formula; space group; case; functional; remark; result
AlBP2; No. 12; -; LDA; -; DOS within ~0.4 eV of EF 0.067 states/eV per atom
SnSi5; P3m1; -; PBEsol; doubtful: the gap is so narrow that the bands may be crossed or inverted; calculated E_gap 0.06 eV
MnP; No. 62; (100)-oriented surface, 5.1 Å thick; RPBE; -; "DOS within ~0.2 eV of EF 0.687 states/eV per atom; degree of spin polarisation around EF -27.24 %; max. atomic spin moment ms 2.341 μ_B"
B2 MgLi; No. 221; (110)-oriented surface, 19.4 Å thick; PBEsol; -; DOS within ~0.2 eV of EF 0.488 states/eV per atom